Computed values

## Al<sub>3</sub>Ba<sub>10</sub>Ge<sub>7</sub> (space group No. 193)
r2SCAN meta-GGA results
worst-axis resistivity scaling figure of merit ρ<sub>0</sub> × λ: 203 ×10⁻¹⁶ Ω m²
spin polarization of the current: 50 %

## C18H13Br (space group P-1)
r2SCAN+rVV10 results
per-atom electron population of the occupied C(2p) states: 3.1
per-atom electron population of the occupied H(1s) states: 0.7
barycentre of the filled part of the H 1s band referenced to the valence band edge E<sub>v</sub>: -5.69 eV
per-atom electron population of the occupied Br(4p) states: 5.1
barycentre of the filled part of the Br 4p band referenced to the valence band edge E<sub>v</sub>: -2.42 eV

## monoclinic RbPb2CeCl8 (space group P2/m, No. 10)
r2SCAN+U results
per-atom electron population of the occupied Rb(4p) states: 6.0
barycentre of the filled part of the Rb 4p band referenced to the valence band edge E<sub>v</sub>: -9.89 eV
per-atom electron population of the occupied Pb(6s) states: 2.0
barycentre of the filled part of the Pb 6s band referenced to the valence band edge E<sub>v</sub>: -7.11 eV
per-atom electron population of the occupied Pb(6p) states: 1.2
per-atom electron population of the occupied Ce(5d) states: 1.5

## BiYO<sub>4</sub> (space group No. 13)
r2SCAN shifted to the HSE06 gap results
zero-frequency electronic refractive index: 2.25
ε<sub>∞</sub>: 5.07
index of refraction n for 589 nm light: 2.44
birefringence in the long-wavelength limit: 0.115
Δn(589 nm): 0.136
direct absorption onset at α = 1 μm⁻¹: 2.27 eV